We ran r2SCAN meta-GGA on ZnSc3Ga3O10 (P2/m) and found that its formation energy is -2.81 eV per atom.

When Gd3Bi3Cd2TeO13 (C2/m) is calculated with r2SCAN meta-GGA, the formation energy is -2.08 eV per atom.

We ran r2SCAN+rVV10 on SiTeSe (I212121) and found that its formation energy is -0.28 eV per atom.

We ran BEEF-vdW on Ba6Mg19In4 (F-43m) and found that its formation energy is -0.16 eV per atom.

When BiPtSe (P213) is calculated with r2SCAN meta-GGA, the formation energy is -0.39 eV per atom.

We ran r2SCAN+rVV10 on HgS5 (P-4b2) and found that its formation energy is 0.10 eV per atom.

We ran r2SCAN meta-GGA on LiSrNd3TiO8 (Cm) and found that its formation energy is -3.35 eV per atom.

When MgNb3O6 (P6322) is calculated with r2SCAN meta-GGA, the formation energy is -2.71 eV per atom.

We ran revTPSS on TiRu3Ge2 (P-3m1) and found that its formation energy is -0.63 eV per atom.

When BaTa2O6 (P4/m) is calculated with r2SCAN meta-GGA, the formation energy is -3.27 eV per atom.

We ran r2SCAN meta-GGA on Li4Sr2CaSi2N6 (C2/m) and found that its formation energy is -1.06 eV per atom.

When Ge7OsSi8S32 (P-4) is calculated with r2SCANh, the formation energy is -0.54 eV per atom.